First-principles data

Cu (Fm-3m), Zn-N pair (Zn on Cu's site and interstitial N), 108-site supercell, 1.99 Å apart, sharing 4 host neighbours, N beside 5 Cu; r2SCAN meta-GGA; shortest N-Cu interatomic distance 1.91 Å
gas-phase reaction NiCl2(NHMe2) → NiCl2 + HNMe2; ωB97M(2)//PBE0-D3(BJ) (remark: this method missed its lab check); ΔH_diss(298 K) of the bond 143.6 kJ/mol